KCoAsO4 in #148
functional: r²SCAN
largest spin moment on one atom: 2.690 μB